Calculated properties

Task: estimate the OFR2 result for SrPdPb3 [I4mm] (on the lattice of SrPdSn3) (remark: doubtful).
Answer: density of electronic states g(E) within roughly 0.2 eV on either side of the Fermi level 0.314 states/eV per atom